B1 barium monosulfide, at 600 kelvin by r²SCAN+rVV10 -> cubic-to-harmonic force ratio in percent at classical thermal displacements 26, percentage of the inverse lifetime of heat-carrying phonons due to four-phonon collisions 19, percentage of κ_lat carried by phonon coherences 2
HgK2O2 (I4/mmm), at 300 kelvin by r2SCAN -> cubic-to-harmonic force ratio in percent at classical thermal displacements 23, percentage of the inverse lifetime of heat-carrying phonons due to four-phonon collisions 14, percentage of κ_lat carried by phonon coherences 4
CdMgTe2 (I-42d), at 300 kelvin by r²SCAN+rVV10 -> cubic-to-harmonic force ratio in percent at classical thermal displacements 24, percentage of the inverse lifetime of heat-carrying phonons due to four-phonon collisions 22, percentage of κ_lat carried by phonon coherences 2
aluminium cyclohexaphosphate (AlP3O9), at 600 kelvin by r2SCAN -> cubic-to-harmonic force ratio in percent at classical thermal displacements 17, percentage of the inverse lifetime of heat-carrying phonons due to four-phonon collisions 31, percentage of κ_lat carried by phonon coherences 42
Pd4ZrHf2Sb4 (I-42m), at 300 kelvin by r2SCAN -> cubic-to-harmonic force ratio in percent at classical thermal displacements 16, percentage of the inverse lifetime of heat-carrying phonons due to four-phonon collisions 3, percentage of κ_lat carried by phonon coherences 1
tetragonal ZrOS (P4/nmm), at 600 K by r2SCAN -> cubic-to-harmonic force ratio in percent at classical thermal displacements 15, percentage of the inverse lifetime of heat-carrying phonons due to four-phonon collisions 7, percentage of κ_lat carried by phonon coherences 4
orthorhombic Sr2Si (Pnma), at 300 K by r2SCAN -> cubic-to-harmonic force ratio in percent at classical thermal displacements 18, percentage of the inverse lifetime of heat-carrying phonons due to four-phonon collisions 10, percentage of κ_lat carried by phonon coherences 9
In2BaAs2 (P2/m), at 600 kelvin by r²SCAN+rVV10 -> cubic-to-harmonic force ratio in percent at classical thermal displacements 28, percentage of the inverse lifetime of heat-carrying phonons due to four-phonon collisions 11, percentage of κ_lat carried by phonon coherences 13